When a sheet of SnCl2 in C2/m (1 layer) is calculated with HSE06, the conduction-band effective mass is 0.56 mₑ.

When Y2CI2 in R-3m is calculated with r2SCAN+D3(BJ), the conduction-band effective mass is 0.50 mₑ.

We ran HSE06+D3(BJ) on a two-dimensional (2D) nanosheet of Zr2Pt3Se10 in #12 (1 monolayer) (remark: doubtful) and found that its conduction-band effective mass is 0.45 mₑ.

When Rb2NaIrCl6 in #164 is calculated with r2SCAN, the conduction-band effective mass is 1.32 mₑ.

When Rb2TaSBr5 in #107 is calculated with PBEsol, the conduction-band effective mass is 1.10 mₑ.

When Mg2CdZnSe4 in #121 is calculated with r2SCAN, the conduction-band effective mass is 0.17 mₑ.

We ran HSE12+SOC on WMo2S6 in #8 (remark: doubtful) and found that its conduction-band effective mass is 0.49 mₑ.

When Hf3TiS4Se4 in #6 is calculated with TASK (remark: doubtful), the conduction-band effective mass is 0.77 mₑ.

When Sr2CaMgCl8 in #71 is calculated with LDA, the conduction-band effective mass is 0.49 mₑ.

We ran rVV10 on Pb2Sn2Se3Te in #38 (remark: doubtful: the gap is so narrow that the bands may be inverted) and found that its conduction-band effective mass is 0.16 mₑ.

We ran PBEsol on CdHgZnS3 in #5 and found that its conduction-band effective mass is 0.21 mₑ.

When Cs4RhO4 in #87 is calculated with SCAN+rVV10 (remark: not the ground state), the conduction-band effective mass is 2.83 mₑ.

We ran HSE06+D3(BJ) on a sheet of CuSO4 in P21/m (1 layer) (remark: not the ground state; doubtful) and found that its conduction-band effective mass is 3.34 mₑ.

When a sheet of HBiSe2O6 in Cc (2 layers) is calculated with r2SCAN+D3(BJ), the conduction-band effective mass is 0.98 mₑ.

When Sc2CF2 in R-3m is calculated with LDA, the conduction-band effective mass is 0.65 mₑ.

We ran optB88-vdW on Mg2NH in Fd-3m and found that its conduction-band effective mass is 0.41 mₑ.

When Y4Ag4Se3STe4 in #6 is calculated with PBEsol (remark: doubtful), the conduction-band effective mass is 0.63 mₑ.

We ran MS0 on CsAuSe2S in #15 (remark: doubtful) and found that its conduction-band effective mass is 1.07 mₑ.

When Ga4SeS3Te2 in #8 is calculated with r2SCAN (remark: doubtful), the conduction-band effective mass is 0.41 mₑ.

We ran mBEEF on RbTlIn2Cl4 in #10 and found that its conduction-band effective mass is 0.48 mₑ.

When SnZnSSe in #156 is calculated with HSE06, the conduction-band effective mass is 0.55 mₑ.

When Fr2SbAs2 in #12 is calculated with LAK, the conduction-band effective mass is 0.48 mₑ.

When AgHg2InS4 in #8 is calculated with HSEsol, the conduction-band effective mass is 0.09 mₑ.

When InGa3Al2P3Sb2As in #1 is calculated with r2SCAN, the conduction-band effective mass is 0.19 mₑ.

When a two-dimensional (2D) nanosheet of Mg2Ga2S2Se3 in #164 (2-layer) is calculated with LDA, the conduction-band effective mass is 0.12 mₑ.

We ran MGGAC on InAl4Sb5 in Imm2 (remark: doubtful) and found that its conduction-band effective mass is 0.31 mₑ.

We ran r2SCAN+rVV10 on TlCdCrCl6 in #149 and found that its conduction-band effective mass is 1.66 mₑ.

We ran WC on B2Al3N5 in #44 and found that its conduction-band effective mass is 0.39 mₑ.

We ran TM on a two-dimensional (2D) nanosheet of WMoSSe3 in #11 (4-layer) (remark: doubtful) and found that its conduction-band effective mass is 1.16 mₑ.

We ran r2SCAN+D3(BJ) on a sheet of InGaSe2 in P3m1 (2 layers) and found that its conduction-band effective mass is 0.16 mₑ.

We ran r2SCAN on Rb2GeClI2Br in #71 and found that its conduction-band effective mass is 0.19 mₑ.

We ran WC on AgAlSiTe2Se2 in #5 (remark: doubtful) and found that its conduction-band effective mass is 0.19 mₑ.